Simulation summary

[r²SCAN+U] MnPO4 [Pnma]: CBM effective mass = 1.70 mₑ
[r2SCAN] Cs2RbEuF6 [P21/c, monoclinic]: minimum europium–fluorine bond distance d_min = 2.23 Å, minimum rubidium–fluorine bond distance d_min = 2.74 Å, minimum cesium–fluorine bond distance d_min = 2.99 Å
[HSE06] GaPO3S [P1, triclinic]: theoretical bandgap energy = 5.16 eV
[r2SCAN] Ta3V8Al [P3m1, trigonal]: mean atoms-in-molecules (AIM) basin volume for Ta = 18.2 Å³, mean atoms-in-molecules (AIM) basin volume for V = 13.4 Å³, mean atoms-in-molecules (AIM) basin volume for Al = 14.7 Å³
[r²SCAN+rVV10] Ba2SiSe2S2 [P21/m]: electron DOS effective mass = 1.0 mₑ, conduction-band effective DOS at 300 K = 2.5e+19 cm⁻³, E_CB2 − E_CB1 = 0.22 eV, effective mass (holes) = 0.63 mₑ, hole DOS effective mass = 3.0 mₑ, valence band effective density of states N_v at 300 K = 1.3e+20 cm⁻³
[r2SCAN] Nd3Mn4Sn4 [Immm, orthorhombic]: n(Nd 5d) per atom summed over filled states = 2.3, occupied Nd 5d band center relative to the Fermi level = -2.14 eV, n(Mn 3d) per atom summed over filled states = 5.5, occupied Mn 3d band center relative to the Fermi level = -3.34 eV, n(Sn 5s) per atom summed over filled states = 1.4, occupied Sn 5s band center relative to the Fermi level = -7.89 eV
[r2SCAN] TaPd5Pt6 [Immm]: color coordinate L* = 85, CIELAB a* = 1, CIE b* = 2, chroma C* = 2
[r²SCAN+rVV10] In2SeS2 [P-3m1, trigonal]: single-crystal elastic constant C11 = 120 GPa, single-crystal elastic constant C12 = 39.7 GPa, single-crystal elastic constant C13 = 16.8 GPa, single-crystal elastic constant C33 = 39.0 GPa, single-crystal elastic constant C44 = 11.4 GPa, single-crystal elastic constant C14 = 4.2 GPa
[r2SCAN] MnS2 [Fd-3m, cubic]: minimum manganese–sulfur bond distance d_min = 2.35 Å
[r2SCAN] LaSc2Zr [Pmmm, orthorhombic]: d_NN(Sc–Sc) = 3.12 Å, minimum scandium–zirconium bond distance d_min = 3.19 Å, minimum lanthanum–scandium bond distance d_min = 3.43 Å
[r2SCAN] Ca2Zn5In [Cmcm, orthorhombic]: modulus of rigidity (G) = 26.6 GPa, Young's modulus E = 68.8 GPa, ν = 0.29, crystal density = 5.28 g cm⁻³, bulk modulus under hydrostatic loading = 55.5 GPa, universal anisotropy index (5G_V/G_R + K_V/K_R − 6) = 0.62
[r²SCAN+rVV10] ordered MoTe0.5Se1.5 [P3m1, trigonal]: electron DOS effective mass = 2.2 mₑ, conduction-band effective DOS at 300 K = 8.1e+19 cm⁻³, E_CB2 − E_CB1 = 0.44 eV, effective mass (holes) = 1.4 mₑ, hole DOS effective mass = 1.4 mₑ, valence band effective density of states N_v at 300 K = 4.2e+19 cm⁻³
[r2SCAN] Hf2ZrInC [P4/mmm, tetragonal]: density of states at the Fermi energy = 0.46 per eV per atom
[r2SCAN] ScTa3C4 [Cmmm, orthorhombic]: bulk modulus = 296 GPa
[r²SCAN+rVV10 shifted to the HSE06 gap] RbCdAs [P63/mmc, hexagonal]: ordinary refractive index at 589 nm = 3.02, refractive index n_c at 589 nm = 2.48
[r2SCAN] Sr3LaIn2 [Pmc21]: mean atoms-in-molecules (AIM) basin volume for Sr = 24.5 Å³, mean atoms-in-molecules (AIM) basin volume for La = 33.3 Å³, mean atoms-in-molecules (AIM) basin volume for In = 58.6 Å³
[r²SCAN shifted to the HSE06 gap] Li2PtH6 [Fm-3m, cubic]: direct absorption edge (α = 10 μm⁻¹) = 5.65 eV, coefficient of direct absorption for 589 nm light = 0.00 per μm, ideal PCE at 0.5 μm absorber thickness (direct transitions only) = 0.0 %
[r2SCAN] Co2PtS4 [Fd-3m]: average net Bader charge per Co atom = 0.74 e, average net Bader charge per Pt atom = 0.21 e, average net Bader charge per S atom = -0.43 e
[HSE06] RhAsO4 [I41md, tetragonal]: theoretical bandgap energy = 1.50 eV
[HSE06] Pb2CdUO8 [Cmmm, orthorhombic]: theoretical lowest direct bandgap = 2.84 eV, theoretical band gap with SOC = 2.30 eV, theoretical lowest direct bandgap including spin-orbit interaction = 2.65 eV
[r²SCAN+rVV10] BaAg2Bi2 [P4/nmm]: average volume per atom = 28.8 A^3/atom
[r²SCAN+rVV10] Sr5Bi3F [I4/mcm, tetragonal]: basal-plane hole effective mass = 0.28 mₑ, hole effective mass along the c axis = 1.4 mₑ
[r²SCAN+U] RbInTiF6 [Cm]: mean atoms-in-molecules (AIM) basin volume for Rb = 24.9 Å³, mean atoms-in-molecules (AIM) basin volume for In = 27.3 Å³, mean atoms-in-molecules (AIM) basin volume for Ti = 6.5 Å³, mean atoms-in-molecules (AIM) basin volume for F = 15.1 Å³
[r2SCAN] Zr5CuAl2 [Pbam, orthorhombic]: ρλ product along the least favorable axis = 28.9 ×10⁻¹⁶ Ω m²